Computed values

compound & case & functional & remark & result \\
\hline
HfCp2Me2 adsorbed on amorphous SiO2 with 2.1 OSiMe3 and 2.1 OH per nm² & coverage 0.69 × 10¹⁴ cm⁻², molecular state & r2SCAN+rVV10 & not checked against measurements; one small patch, and a learned potential made the glass; the surface is metastable, as it has a lower form & adsorption energy (negative if bound) -0.83 eV \\
amorphous MoO3 with 4.1 OH/nm² (model of the native oxide on Mo) & reaction O-H* + Si(nPr)(OMe)3 → O-Si(nPr)(OMe)2* + MeOH (Si(nPr)(OMe)3 = trimethoxy(propyl)silane), supercell area 1.46 nm², p_gas = 10 Pa & transition-state theory on r2SCAN+rVV10 & this method missed its lab check on sticking probabilities; a lower path may exist; one patch of a glass that a learned potential made & Arrhenius activation energy of the reaction from the adsorbed state (250 °C) 0.99 eV; log10 of the prefactor of the reaction from the adsorbed state in s⁻¹ (250 °C) 11.9; log10 of the rate constant of the reaction from the adsorbed state in s⁻¹ (250 °C) 2.4; log10 of the reverse rate constant in s⁻¹ (250 °C) 4.2; log10 of the reaction probability per collision (250 °C) -7.6 \\